First-principles data

Q: What does r²SCAN+rVV10 give for the reaction N-H* + Hf(NMe2)4 → N-Hf(NMe2)3* + HNMe2 (Hf(NMe2)4 = tetrakis(dimethylamido)hafnium) at a full inhibitor layer of HCOOH (bound by HCOOH + NH2* → CHO2* + NH3; 4.3 per nm²) on amorphous Si3N4 surface with 4.3 NH2 nm⁻² and 4.3 NH nm⁻² (A = 1.16 nm² per cell) (remark: not checked against measurements; its edge-sharing tetrahedra may be unusually reactive; one patch of a glass that a learned potential made; the separated products may be too high; the slab has a lower form)?
A: The overall energy change of reaction from isolated reactants to isolated products is -0.87 eV.

Task: estimate the HSE06-D3(BJ)//r²SCAN+rVV10 result for the etch step (*Si)2(*SiCl)Si• + FNO(g) → (*Si)2(*SiCl)SiF + NO(g) (the dangling bond taking F from FNO) on Si(100)-(2×1):Cl with one Cl per dimer atom (simulation cell of 1.18 nm²) (remark: not checked against measurements).
Answer: relative energy of the separated products (separated reactants = 0) -2.92 eV

Q: What does r²SCAN+rVV10//rev-vdW-DF2 give for the conversion of adsorbed Al(CH3)2ClI and adsorbed TiI3 into adsorbed Ti(CH3)I3 and adsorbed Al(CH3)ClI on Al-terminated Al3Ti(110) (remark: this method puts whole depositions too far uphill; may include the slab's own magnetism)?
A: The reaction energy with each species adsorbed separately is -0.52 eV.

Task: estimate the optB88-vdW//rev-vdW-DF2 result for the reaction Ni(CH3N(CH3)CH2C(CH3)O)* → Ni* + CH3N(CH3)CH2C(CH3)O* on Al/Ni-terminated NiAl(110) (remark: this method puts whole depositions too far uphill).
Answer: reaction energy with each species adsorbed separately 0.29 eV

Task: estimate the rev-vdW-DF2 result for the elementary step CHCHCHCHCH* + * → CHCHCHCHC* + H* on Co(0001) (remark: not checked against measurements).
Answer: reaction energy with each species adsorbed separately -0.18 eV

Task: estimate the RPBE//rev-vdW-DF2 result for I transfer from adsorbed SiIN(C(CH3)(NCH(CH3)2))(CH(CH3)2) to the Ni/Si-terminated NiSi(111) surface (forming SiN(C(CH3)(NCH(CH3)2))(CH(CH3)2)* and I*) (remark: not checked against measurements; the surface itself rearranges).
Answer: reaction energy with each species adsorbed separately -1.62 eV

Task: estimate the optB88-vdW//rev-vdW-DF2 result for the reaction Mo(N(CH3)2)* + O* → Mo(CH3NCH2)* + OH* on Mo(110) (remark: this method puts whole depositions too far uphill).
Answer: reaction energy with each species adsorbed separately 0.48 eV

Task: estimate the r²SCAN+rVV10 result for the reaction MoO2Cl2 → MoOCl2* + O* at a full inhibitor layer of bis(dimethylamino)dimethylsilane (bound by SiMe2(NMe2)2 → SiC6H17N2* + ½ H2; 1.9 per nm²) on clean ruthenium (0001) surface (A = 1.57 nm² per cell) (remark: not checked against measurements; the inhibitors move aside, over an unknown barrier).
Answer: reaction energy to the adsorbed products, relative to the separated reactants -2.34 eV

Task: estimate the rev-vdW-DF2//r²SCAN+rVV10 result for the reaction [C4H9S]* + HfCp2Me2 → Me* + [C4H9S]Hf(C5H5)2Me (HfCp2Me2 = bis(cyclopentadienyl)dimethylhafnium) at a full inhibitor layer of butanethiol (bound by BuSH + OH* → C4H9S* + H2O; 3.3 per nm²) on a-HfO2 with a surface OH coverage of 6.7 per nm² (A = 1.19 nm² per cell) (remark: not checked against measurements; one patch of a glass that a learned potential made).
Answer: reaction energy to the adsorbed products, relative to the separated reactants 0.43 eV

Task: estimate the rev-vdW-DF2//r²SCAN+rVV10 result for the reaction O-H* + SiMe2Cl2 → O-SiMe2Cl* + HCl (SiMe2Cl2 = dichlorodimethylsilane) on amorphous SiO2 with 4.1 OH per nm² (1.45 nm² cell) (remark: not checked against measurements; one patch of a glass that a learned potential made; the reference surface relaxed to a lower form; the slab has a lower form).
Answer: reaction energy to the adsorbed products, relative to the separated reactants -0.58 eV, overall energy change of reaction from isolated reactants to isolated products -0.32 eV and by-product desorption energy 0.25 eV

Task: estimate the r²SCAN+rVV10 result for the reaction Ru(cymene)(chd) → Ru(cymene)* + chd (Ru(cymene)(chd) = (1,3-cyclohexadiene)(p-cymene)ruthenium) on a-Al2O3 with a surface OH coverage of 7.2 per nm² (A = 1.11 nm² per cell) (remark: not checked against measurements; one patch of a glass that a learned potential made; the adsorbed product is no minimum; the slab has a lower form).
Answer: reaction energy to the adsorbed products, relative to the separated reactants 1.61 eV

Q: What does optB88-vdW//rev-vdW-DF2 give for the reaction Si(CH3)2(OC(CF3)(CHC(CF3)(O)))* → hfac* + Si(CH3)2* on Ir(111) (hfac: hexafluoroacetylacetonate) (remark: not checked against measurements)?
A: The reaction energy with each species adsorbed separately is 0.41 eV.

Q: What does optB88-vdW//rev-vdW-DF2 give for the surface reaction CH2N* → CH2* + N* on the Ni-terminated δ-Ni2Si(100) surface (axes b < a < c) (remark: not checked against measurements)?
A: The reaction energy with each species adsorbed separately is 0.60 eV.

Task: estimate the optB88-vdW//rev-vdW-DF2 result for the reaction SiC* → C* + Si* on Si-terminated NbSi2(10-12) (remark: not checked against measurements).
Answer: reaction energy with each species adsorbed separately 0.84 eV

Task: estimate the r²SCAN+rVV10//rev-vdW-DF2 result for the reaction CH2C* → CHC* + H* on Si-terminated C54-TiSi2(111) (remark: not checked against measurements).
Answer: reaction energy with each species adsorbed separately 0.36 eV

Task: estimate the RPBE//rev-vdW-DF2 result for AlH2(N(CH3)3)* → AlH2* + N(CH3)3* on Al/Ir-terminated IrAl(110) (remark: this method puts whole depositions too far uphill; a bond is so stretched that an adsorbate may be little more than its pieces).
Answer: reaction energy with each species adsorbed separately 0.31 eV